With PBEsol ΔSCF on r2SCAN+rVV10 geometries, we obtain for a surface Al atom (bonded to 3 O, and to Cl of the adsorbate; 0.1 Å below the adsorbate-free surface's top heavy atom) beside intact adsorbed TiCl4 on clean amorphous Al2O3 surface (surface coverage 0.90 nm⁻²) (remark: its lab check passed, but had no case like this; one small patch, and a learned potential made the glass; its calibration, in a metal, may not carry over; at best metastable, as a reacted form is lower) a core-level Al 2p3/2 binding energy (from the vacuum level of the adsorbate-free surface, calibrated to one measured line) of 79.83 eV.
With RPBE, we obtain for a threefold-coordinated Ge with two Si and one Ge neighbours and an unpaired dangling bond, near SiO2 on relaxed Si0.5Ge0.5(001) (1.4 Å into the Si0.5Ge0.5 from interface 1, total charge 0, reaction: Ge• + H2O → Ge-OH + H) (remark: one path at one site in one model; the released atom ends up bonded, not free; more than one step, with one saddle converged; not checked against measurements) a forward barrier of 1.46 eV and a reverse barrier of 0.65 eV.
Calculations on 5-layer MoSe2 film, AbA–CaC–BcB–CaC–AbA stacked from the bottom (stacking listed bottom to top, anions in uppercase) with r2SCAN+rVV10 (remark: not checked against measurements) yield a valence band maximum relative to the vacuum above (at Γ) of -5.285 eV, a share of the valence band maximum on layer 1 from the bottom of 8 %, a share of the valence band maximum on layer 2 from the bottom of 27 %, a share of the valence band maximum on layer 3 from the bottom of 30 %, a share of the valence band maximum on layer 4 from the bottom of 27 % and a share of the valence band maximum on layer 5 from the bottom of 8 %.
With DFT-PBEsol, we obtain for the band of the Hf-O stretch of OH bonded to Hf (mixed with the motion of the slab's own bonds; the highest in wavenumber of 3 such; one mode per cell) at the reacting site before the step Hf-O-H* + ZnEt2 → Hf-O-ZnEt* + C2H6 (earlier: HfCl4 binds at O-H and loses Cl as HCl, then H2O replaces the grafted group's Cl with OH, releasing HCl (three times)) on hydroxylated (101) face of α-cristobalite SiO2 with 4.9 OH nm⁻² present as single silanols (cell covering 1.6 square nanometres) (remark: such values missed their lab check in r2SCAN+rVV10; less sure, as it couples to atoms that were held) a harmonic wavenumber of 699 cm-1.
With HSE06 on r2SCAN geometries, we obtain for an O atom (bonded to 2 Ga and 1 Zn; 3.01 Å from the defect) at an O vacancy (charge +2; the missing O was bonded to 2 Ga and 1 Zn; nearest metals Zn at 1.9 Å, Ga at 2.5 Å, Ga at 2.8 Å, Ga at 2.8 Å and Ga at 3.2 Å) in amorphous Ga-Zn oxide (Ga:Zn = 2:1) (remark: such values missed their lab check; a learned potential made the glass) a quadrupole coupling C_Q of ¹⁷O of 5.90 MHz.
Calculations on an In atom (with a share of the trapped electrons; neighbours O at 2.15, 2.23, 2.23 and 2.33 Å; nearest metal Zn at 2.97 Å; 1.74 Å from the defect) at an O vacancy (charge 0; the missing O was bonded to 1 In, 1 Ga and 2 Zn; nearest metals In at 1.7 Å, Zn at 1.9 Å, Zn at 2.2 Å, Ga at 2.6 Å and In at 3.6 Å) in a-In–Ga–Zn–O with cation ratio In:Ga:Zn = 3:2:1 with HSE06 on r2SCAN geometries (remark: such values missed their lab check, which had only other elements; a learned potential made the glass; includes a lasting rearrangement of the glass) yield a quadrupole coupling C_Q of ¹¹⁵In of -202 MHz and a field-gradient asymmetry η of 0.19.
With PBEsol on HSE06 geometries, we obtain for the Ca–Li complex (Ca_Al–Li_Al) in wurtzite aluminum nitride (charge 0, spin 1/2, about C1 symmetry, nucleus: Al with 4 N at 1.84 to 1.99 Å, 1.99 Å from the atom with the most spin) (remark: the isotropic part lacks core polarization) an isotropic ²⁷Al hyperfine coupling a of -3.62 MHz and an axial ²⁷Al hyperfine coupling b (A∥ = a + 2b) of 1.75 MHz.
With a mean-field microkinetic model on optB88-vdW//rev-vdW-DF2 (worse than guessing on published processes), we obtain for thermal ALD of Rh on Rh(211) from Rh(hfac)(CO)2, then HCOOH (doses: 10 Pa for 2 s then 100 Pa for 10 s, with 5 s purges, hfac: hexafluoroacetylacetonate) (remark: this model missed its lab check; every site acts as a step edge in the model; the precursor already loosens a ligand as it lands; the model has no sink for the precursor's carbon, so any that stays limits growth; no growth of Rh, with solid C favoured; that may be false, as this functional puts deposition too far uphill; not yet steady) a net Rh growth per cycle (100 °C) of 0.00 atoms/nm².
With RPBE//r2SCAN+rVV10, we obtain for the reaction O-H* + O-Sn(NMe2)3* → (O)2Sn(NMe2)2* + HNMe2 (later ligand exchange; following O-H* + Sn(NMe2)4 → O-Sn(NMe2)3* + HNMe2; the grafted Sn is bonded to two O and one OH of the surface) on hydroxylated monoclinic HfO2(001), with 7.6 bridging OH per nm² (calculated in a cell of 1.06 square nanometers) (remark: r2SCAN+rVV10 missed its lab check on barriers) an activation barrier of 0.32 eV, a reverse barrier (from the adsorbed products) of 1.02 eV and an overall barrier (largest rise from any state to a later one, desorption included) of 0.32 eV.
With DD-r2SCAN, we obtain for the Cd–Zn complex (Cd_Ga–Zn_Ga) in wurtzite gallium nitride (space group P63mc) (minimum-energy configuration at every charge state) (remark: not checked against measurements) a lowest principal value of the elastic dipole (positive if it expands the crystal) (charge 0) of 9.4 eV, a middle principal value of the elastic dipole (positive if it expands the crystal) (charge 0) of 12.2 eV and a highest principal value of the elastic dipole (positive if it expands the crystal) (charge 0) of 17.8 eV.
Calculations on near-interface trivalent silicon (two Si back bonds, one O back bond), HfO2 on Si(001) (0.6 Å into the Si from interface 2, the lower (001) face of Si against HfO2, total charge 0, reaction: among the atoms of Si• + HF, a step that breaks Hf-F and O-Hf and forms Si-F) with DFT-r2SCAN (remark: one path at one site in one model; the reactants have a lower arrangement; not checked against measurements) yield an energy of the initial state relative to the neutral dangling bond alone and HF in the gas of -0.66 eV.
With DFT-HSE06, we obtain for an O atom (bonded to 1 H at 0.97 Å and 2 Si at 1.76 to 1.87 Å; bonded to the added H; 1.0 Å into the amorphous SiO2 from the interface at the Si face (0001) of 4H-SiC) at a regular C-C bond with added 2 H (charge +2; 0.1 Å into the 4H-SiC from the interface at the Si face (0001) of 4H-SiC) in a stack of 4H-SiC with SiO2 films on its polar faces (model 4) (remark: one small model of the interface; a bond of the stack has broken; the named bond stays whole, and another breaks) an intrinsic-atomic-orbital (IAO) charge of O (ground state) of -0.74 e.
With transition-state theory on r2SCAN+rVV10, we obtain for the reaction Si-H + HBr → Si-Br + H2 of one molecule with one Si-H bond in hydrogenated amorphous silicon carbonitride (SiCN:H) with 21% H (modelled as Si46N32C26H28) (at one 1.5 Å bond picked as typical, with the attacked Si bonded to H at 1.50, C at 1.82, C at 1.84 and C at 1.88 Å, and the leaving H to 1 Si) (remark: not checked against measurements; the glass is a bond-switching model; other bonds change too; no tunnelling or back reaction) a log10 of the prefactor in s⁻¹ (including the zero-point term, 25 °C) of 13.8, a log10 of the prefactor in s⁻¹ (including the zero-point term, 400 °C) of 13.5 and a log10 of the prefactor in s⁻¹ (including the zero-point term, 900 °C) of 13.4.
With DFT-r2SCAN, we obtain for Pt on Si's site next to Sn on Si's site in diamond cubic Si (space group Fd-3m) (charge +2) (remark: such values missed their lab check; one k-point can split like atoms by about 0.3 eV; the frozen core may make Si's shifts 10 to 20% too large) an initial-state Si 2p binding-energy shift from the perfect crystal (one atom 2.9 Å from the defect's centre) of 0.98 eV, an initial-state Si 2p binding-energy shift from the perfect crystal (mean over 2 atoms 3.0 Å from the defect's centre) of 0.85 eV, an initial-state Si 2p binding-energy shift from the perfect crystal (mean over 3 atoms 3.2 Å from the defect's centre) of 0.53 eV, an initial-state Si 2p binding-energy shift from the perfect crystal (mean over 5 atoms 4.0 Å from the defect's centre) of 0.56 eV, an initial-state Si 2p binding-energy shift from the perfect crystal (mean over 3 atoms 4.8 Å from the defect's centre) of 0.51 eV and an initial-state Si 2p binding-energy shift from the perfect crystal (mean over 3 atoms 5.0 Å from the defect's centre) of 0.48 eV.
With LAK on r2SCAN geometries, we obtain for a hydroxyl's O at interstitial H (charge +1) in InGaZnO4 in a low-density amorphous state at 5.24 g/cm³ (remark: such values missed their lab check; a learned potential made the glass; some sites aren't minima in HSE06; some sites include a lasting rearrangement of the glass) a size of the quadrupole coupling C_Q of ¹⁷O (mean over 36 sites) of 6.42 MHz, a size of the quadrupole coupling C_Q of ¹⁷O (lowest of 36 sites) of 5.11 MHz, a size of the quadrupole coupling C_Q of ¹⁷O (highest of 36 sites) of 7.34 MHz and a scatter (1σ) of the size of the quadrupole coupling C_Q of ¹⁷O (over 36 sites) of 0.59 MHz.
Calculations on Cl off-centre on a vacant Ir site in Ir (space group Fm-3m) (108-site supercell) with DFT-r2SCAN yield a Bader charge of Cl of -0.29 e, a shortest Cl-Ir distance of 2.35 Å, a displacement of Cl off the lattice site of 0.58 Å, a coordination number of Cl of 3, a relaxation volume of 3.8 Å³ and a lowest principal value of the elastic dipole tensor of 6.3 eV.
Calculations on the ligand transfer Cl* + Al(CH3)3 → CH3* + AlCl(CH3)2, which hands CH3 to a top Co atom (originally bonded to 5 Cl) on CoCl2 (10-14) surface (simulation cell with a 1.49 nm² cross-section parallel to the surface) with r2SCAN+rVV10 (remark: this method missed its lab check on barriers; a higher saddle may lie on the way; a lower path may exist; its electronic state is in doubt) yield a reverse barrier (from the adsorbed products) of 0.23 eV.
With DFT-r2SCAN, we obtain for a Zn atom (bonded to 4 O; 3.48 Å from the defect) at an O vacancy holding two H (charge 0; as one H on metal and a hydroxyl; the missing O was bonded to 2 In and 1 Ga; nearest metals Ga at 1.9 Å, In at 2.3 Å, In at 2.5 Å, Zn at 3.2 Å and Zn at 3.8 Å) in a-In–Ga–Zn–O with cation ratio In:Ga:Zn = 5:1:6 (remark: not checked against measurements; a learned potential made the glass; it may ionize in a larger cell; with the core hole its sign may differ) an initial-state Zn 1s binding-energy shift (relative to its element's mean in the defect-free film) of -0.10 eV and an initial-state Zn 1s binding-energy shift (relative to the same atom without the defect) of 0.11 eV.
With DFT-r2SCAN, we obtain for an interstitial metal atom, Mn, in a-SiN:H with hydrogen concentration of 20 at.% (q = +2, ensemble mean over amorphous models, lowest-energy site in each) (remark: the glass is a bond-switching model; the guest binds to a flaw of the glass in some cells) a Bader charge of Mn of 1.39 e and a net spin moment of 5 μB.
With RPBE, we obtain for a single In adatom at a close-packed step of Ni(100) an energy at the step's foot relative to the terrace of -0.308 eV.
With DFT-r2SCAN, we obtain for S diffusion along the Σ13 (431)[-111] symmetric tilt grain boundary in fcc Cu (remark: this method missed its lab check) an energy of the substitutional S above the most stable state of S there of 0.00 eV, an energy of the pair of substitutional S and a vacancy on Cu sites above the most stable state of S there of 0.16 eV and an energy of the S interstitial or interstitialcy above the most stable state of S there of 0.30 eV.
Calculations on SiCl(CH3)3 + HI → SiClI(CH3)2 + CH4 (gas-phase protonolysis) with transition-state theory with Eckart tunneling on ωB97M-V//ωB97X-D3(BJ) (remark: this method missed its lab check on rates) yield a log10 of the rate constant in cm³ molecule⁻¹ s⁻¹ (100 °C, high-pressure limit) of -34.4, a log10 of the rate constant in cm³ molecule⁻¹ s⁻¹ (200 °C, high-pressure limit) of -30.0, a log10 of the rate constant in cm³ molecule⁻¹ s⁻¹ (300 °C, high-pressure limit) of -27.1 and a log10 of the rate constant in cm³ molecule⁻¹ s⁻¹ (400 °C, high-pressure limit) of -25.0.
With PBE0-D3(BJ) on r2SCAN+rVV10 geometries, we obtain for the reaction Si-Si + HCl → Si-Cl + H-Si of one molecule with one Si-Si bond in amorphous hydrogenated silicon with 10 at.% hydrogen content (simulated as H12Si108) (at one 2.43 Å bond picked for a low product, with the attacked Si bonded to 4 Si, and the leaving Si to 4 Si at angles of 62°, 91° and 119° to the bond) (remark: a learned potential made the glass) a calculated gap of the cell at Γ (before the molecule comes) of 2.23 eV.
With ωB97X-D3(BJ), we obtain for gaseous Ti(GeH3)(NMe2)3⁺ (doublet, cation of: tris(dimethylamido)(germyl)titanium) a Ti-Ge distance of 2.577 Å, a Ti-N distance (center to ligand) of 1.872 Å, a smallest Ge-Ti-N angle of 80 degrees, a largest Ge-Ti-N angle of 81 degrees and a N-Ti-N angle of 117 degrees.
Calculations on gaseous PtCp(OH) (name: (cyclopentadienyl)(hydroxo)platinum) with G0W0@ωB97X-D3(BJ)//ωB97X-D3(BJ) (remark: not checked against measurements) yield a binding energy of occupied level 1 (counted from the highest, with levels of like energy grouped) of 8.0 eV, a binding energy of occupied level 2 (counted from the highest, with levels of like energy grouped) of 9.0 eV, a binding energy of occupied level 3 (counted from the highest, with levels of like energy grouped) of 9.2 eV, a binding energy of occupied level 4 (counted from the highest, with levels of like energy grouped) of 9.6 eV, a binding energy of occupied level 5 (counted from the highest, with levels of like energy grouped) of 10.1 eV and a binding energy of occupied level 6 (counted from the highest, with levels of like energy grouped) of 12.0 eV.
Calculations on O at the Σ5 (210)[001] symmetric tilt grain boundary in fcc Al (one solute atom per 0.89 nm²) with DFT-r2SCAN (remark: only its sign was checked against measurements) yield a Rice-Wang change in the work of separation per solute atom (negative if embrittling) (solute left where the cleavage finds it) of -0.29 eV and a change in the work of separation per area (solute left where the cleavage finds it) of -0.05 J/m².
Calculations on an H atom (neighbours Ga at 1.66 Å (which has 4 O), Ga at 1.99 Å (4 O); nearest O at 2.37 and 2.43 Å) at an O vacancy holding one H (charge 0; as H on metal; the missing O was bonded to 4 Ga; nearest metals Ga at 1.9 Å, Ga at 2.1 Å, Ga at 2.5 Å, Ga at 2.5 Å and Ga at 2.6 Å) in amorphous In-Ga-O with In:Ga = 1:5 with DFT-r2SCAN (remark: not checked against measurements; a learned potential made the glass; it may ionize in a larger cell; this form is never the stable one in HSE06) yield an isotropic ¹H hyperfine coupling of 100 MHz, a principal ¹H hyperfine value (smallest in size) of 97.0 MHz, a principal ¹H hyperfine value (middle in size) of 98.0 MHz and a principal ¹H hyperfine value (largest in size) of 106 MHz.
Calculations on the recoil ejection of Si(NH3) from the surface of β-Si3N4(0001) surface with NH2 and NH densities of 6.0 and 6.0 nm⁻², then with 0.7 nm⁻² of HCl added (33.18 eV kick of the Si(NH3) group as a whole away from the surface along its normal, attached through 3 Si-N bonds, Si 2.70 Å below the topmost atom, 1.50 nm² cell at 0 K, one trajectory, fragment = kicked atoms with any co-departing ligands, minus dropped ones) with r2SCAN molecular dynamics yield a force pulling the departing fragment back (at 38.03 fs) of 3.12 eV/Å, a force pulling the departing fragment back (at 45.33 fs) of 0.38 eV/Å, a force pulling the departing fragment back (at 69.95 fs) of 0.49 eV/Å, a force pulling the departing fragment back (at 84.3 fs) of 0.30 eV/Å and a force pulling the departing fragment back (at 97.09 fs) of 0.21 eV/Å.
Calculations on an O atom (bonded to 3 Ga; 2.56 Å from the defect) at an O vacancy holding one H (charge -1; as H on metal; the missing O was bonded to 1 In and 2 Ga; nearest metals Ga at 1.7 Å, In at 1.8 Å, Ga at 2.1 Å, Ga at 3.0 Å and Ga at 3.5 Å) in a-In–Ga–Zn–O with cation ratio In:Ga:Zn = 2:3:1 with LAK on r2SCAN geometries (remark: such values missed their lab check; a learned potential made the glass; the structure isn't a minimum in HSE06; metals trap two of the electrons, and in HSE06 such forms are almost never as stable as charge +1; includes a lasting rearrangement of the glass) yield a quadrupole coupling C_Q of ¹⁷O of 4.47 MHz.
With PBEsol at r2SCAN's lattice, we obtain for the B–S complex (B_C–S_C) in 4H-silicon carbide (4H polytype, charge 0, C1 but nearly Cs symmetry, atom: the defect's B, with 4 Si as neighbours) a single-atom (Einstein) wavenumber (stiffest axis, with all other atoms held) of 845 cm-1.
With harmonic transition-state theory on optB88-vdW//rev-vdW-DF2, we obtain for the reaction AlH(CH3)2* → AlH(CH3)* + CH3* on Al/Rh-terminated RhAl(110) precovered with 5.9 Cl per nm² (1.01 nm² of surface per periodic cell) (remark: the same calculation in rev-vdW-DF2 missed its lab check on clean surfaces' barriers; the layer rearranges into a higher form than its reference, and a lower one may exist; no saddle, and the path may rise further) a log10 of the backward rate constant in s⁻¹ (300 °C, per site at unit coverages) of 8.2 and a log10 of the reaction probability per collision from the gas (300 °C, if the layer doesn't block it) of 0.0.
With optB88-vdW//rev-vdW-DF2, we obtain for the reaction Al(acac)* → Al* + acac* on Al-terminated Ni2Al3(10-11) (acac: acetylacetonate) (remark: this method puts whole depositions too far uphill) a reaction energy (each species adsorbed separately) of -0.30 eV.